DFT results

transition-state theory on ωB97M-V//r2SCAN+rVV10 gives the reaction O-H* + Hf(NMe2)4 → O-Hf(NMe2)3* + HNMe2 (Hf(NMe2)4 = tetrakis(dimethylamido)hafnium) at a full inhibitor layer of hexanethiol (bound by HexSH + OH* → C6H13S* + H2O; 4.2 per nm²), less one molecule per cell, on amorphous HfO2 with 6.7 OH per nm² (1.19 nm² cell, gas at 10 Pa) (remark: not checked against measurements; from a constrained structure, not a true saddle; one patch of a glass that a learned potential made; the separated products may be too high; the top may be a constrained point on the way into the layer; with estimated vibrations) a log10 of net reaction events per site per second at 150 °C, disregarding competing reactions of -14.0, a log10 of net reaction events per site per second at 250 °C, disregarding competing reactions of -12.4 and a log10 of net reaction events per site per second at 350 °C, disregarding competing reactions of -11.3. optB88-vdW//r2SCAN+rVV10 predicts that the reaction Si(OH)(OtBu)3 → Si(OtBu)3* + OH* (Si(OH)(OtBu)3 = tris(tert-butoxy)(hydroxy)silane) at a full inhibitor layer of (dimethylamino)trimethylsilane (bound by SiMe3(NMe2) → SiC5H14N* + ½ H2; 2.0 per nm²) on W (110), bare (1.48 nm² supercell) (remark: not checked against measurements; a product has no bond to the surface, and might desorb; other bonds change too) has a reaction energy before product desorption, relative to the separated reactants of -0.85 eV. r2SCAN+rVV10 predicts that the reaction [C6H5N]H* + MoO2(acac)2 → [C6H5N]MoO2(acac)* + Hacac (MoO2(acac)2 = bis(acetylacetonato)dioxomolybdenum) at a full inhibitor layer of aniline (bound by aniline → C6H6N* + ½ H2; 4.5 per nm²), less one molecule per cell, on TiN(100) (clean surface) (1.78 nm² supercell) (remark: its electronic state is in doubt) has a Bader net atomic charge of the reacting N at the saddle point of -1.31 e, a Bader net atomic charge of the reacting H at the saddle point of 0.60 e, a Bader net atomic charge of the reacting Mo at the saddle point of 2.52 e and a Bader net atomic charge of the reacting O at the saddle point of -1.20 e. r2SCAN+rVV10 predicts that the reaction [C4H12NSi]* + RuCpEt(CO)2 → [C4H12NSi]Ru(C5H5)Et(CO)* + CO (RuCpEt(CO)2 = dicarbonyl(cyclopentadienyl)(ethyl)ruthenium) at a full inhibitor layer of bis(dimethylamino)dimethylsilane (bound by SiMe2(NMe2)2 + H* → SiC4H12N* + C2H7N; 2.1 per nm²), less one molecule per cell, on amorphous SiO2 with 4.1 OH per nm² (1.45 nm² cell) (remark: an unconfirmed saddle; one patch of a glass that a learned potential made; the reference layer relaxed to a lower form; the slab has a lower form) has a Bader net atomic charge of the reacting N at the saddle point of -1.49 e, a Bader net atomic charge of the reacting Ru at the saddle point of 0.79 e and a Bader net atomic charge of the reacting C at the saddle point of 1.12 e. transition-state theory on rev-vdW-DF2//r2SCAN+rVV10 gives tetrakis(dimethylamido)hafnium adsorbed on a full inhibitor layer of p-toluidine (bound by toluidine → C7H8N* + ½ H2; 1.9 per nm²) on bare Ru(0001) (1.57 nm² cell) (remark: not checked against measurements; with estimated vibrations) a log10 of the first-order rate constant for molecular desorption in s⁻¹ at 150 °C of 11.9.